crystal & symmetry & method & wavelength (dip in reflectance) [nm] & reflectance (dip in reflectance) [%] \\
\hline
Y₆InAl₅ & Immm & r²SCAN & 470 & 58 \\